Simulation summary

Task: estimate the PET-OMat-S (machine-learned potential) result for L12 Mn$_{3}$Ge (-0.8% biaxial strain in the (111) plane).
Answer: energy relative to the unstrained cell 1.799 meV/atom and mean in-plane stress, positive in tension -2.946 GPa

Task: estimate the HISS result for a sheet of NpSO5.
Answer: calculated band gap 4.24 eV

Task: estimate the DFT-r2SCAN result for Al$_{2}$Ga$_{2}$N$_{3}$Sb in Cm, monoclinic.
Answer: formation energy -0.49 eV/atom

Q: What does DFT-PBEsol give for MnCo4Pd4 in I4/mmm (on the lattice of MnCo4Ni4)?
A: The net magnetic moment is 1.10 μB/atom.

Task: estimate the DFT-HSE06 result for K2Na3Br5 in C2/m.
Answer: calculated smallest direct gap 5.210 eV

Task: estimate the DD-r2SCANH result for CoHfLiGe in F-43m, cubic (on the lattice of LiHfIrGe).
Answer: net magnetic moment 0.00 μB/atom

Task: estimate the DFT-r2SCAN result for ordered LaPtSi$_{0.5}$Ge$_{1.5}$ in Amm2, orthorhombic (-1.5% uniaxial strain along [001]).
Answer: volume 20.7 Å³/atom

Task: estimate the rMS-RPBEl result for Al$_{3}$Ru$_{4}$Nb in Cmmm, orthorhombic.
Answer: density of states within about 0.2 eV of the Fermi level 0.438 states/eV per atom

Q: What does DFT-r2SCAN give for Ca4SiGe3 in Cm (on the lattice of Sr4SiGe3)?
A: The mean distance to the nearest neighbour is 2.932 Å and the mean distance from the Ca site to its 15 nearest neighbours is 3.689 Å.

Q: What does SevenNet-l3i5 (machine-learned potential) give for Er$_{2}$NO in R-3m, rhombohedral (remark: not the ground state)?
A: The lowest optical phonon at the zone centre (negative if imaginary) is 97.38 cm⁻¹.

Task: estimate the DFT-PBEsol result for CrGa in I-4m2.
Answer: density of states within about 0.4 eV of the Fermi level 1.061 states/eV per atom and largest spin moment on one atom 2.140 μB

Task: estimate the SevenNet-l3i5 (machine-learned potential) result for Pd$_{2}$PtMn in P4/mmm, tetragonal.
Answer: formation energy -0.29 eV/atom

Task: estimate the DFT-HSE06 result for ordered In$_{0.5}$Al$_{1.5}$NP in Cmm2, orthorhombic.
Answer: density of states within about 0.2 eV of the Fermi level 0.044 states/eV per atom

Task: estimate the DFT-PBEsol result for SrNbB4 in P6/mmm.
Answer: volume 11.0 Å³/atom

Task: estimate the DFT-r2SCAN result for Hf5In2N3 in R-3m.
Answer: formation energy -1.34 eV/atom

Task: estimate the DFT-PBEsol result for GaPtZrLi in F-43m, cubic.
Answer: calculated smallest direct gap 1.766 eV

Task: estimate the DFT-r2SCAN result for InPdSr in Pnma, orthorhombic.
Answer: volume 24.9 Å³/atom

Q: What does DFT-PBEsol give for ordered Ba$_{0.5}$Sr$_{0.5}$MgIn$_{3}$ in C222, orthorhombic (-4.5% biaxial strain in the (001) plane)?
A: The density of states within about 0.2 eV of the Fermi level is 0.347 states/eV per atom, the energy relative to the unstrained cell is 34.48 meV/atom and the mean in-plane stress, positive in tension is -4.662 GPa.

Q: What does SevenNet-l3i5 (machine-learned potential) give for MnK$_{2}$I$_{6}$ in Fm-3m, cubic?
A: The formation energy is -0.94 eV/atom.

Task: estimate the DFT (LDA) result for C$_{11}$H$_{17}$NSe$_{3}$ in P1, triclinic (remark: doubtful: it includes the strain energy of another functional's geometry).
Answer: formation energy -0.07 eV/atom

Task: estimate the rVV10 result for C$_{7}$H$_{3}$ClN$_{2}$O$_{2}$ in P-1, triclinic (at 3 GPa) (remark: doubtful).
Answer: hole mass (harmonic mean over directions) 4.174 m_e

Q: What does DFT-PBEsol give for ScAsO4 in P21/c?
A: The transverse speed of sound in a polycrystal is 4.799 km/s and the elastic Debye temperature is 726.3 K.

Q: What does DFT-PBEsol give for Ga$_{3}$NbZr$_{4}$ in I4/mmm, tetragonal?
A: The volume is 18.6 Å³/atom.

Task: estimate the PET-OMat-S (machine-learned potential) result for anatase TiO$_{2}$ (-2% biaxial strain in the (001) plane).
Answer: energy relative to the unstrained cell 7.899 meV/atom and mean in-plane stress, positive in tension -5.140 GPa